When the Si-terminated fluorite CoSi2(111)/F/Si-terminated fluorite CoSi2(111) junction with 8.2 F atoms/nm² (stacking from bottom to top, close-packed rows parallel, leads aligned) is calculated with DFT (r2SCAN) (remark: an idealized interface; a lower structure may exist), the mean Bader charge of the interlayer's F atoms is -0.94 e, the shortest F-Si distance is 1.64 Å and the shortest F-Co distance is 2.83 Å.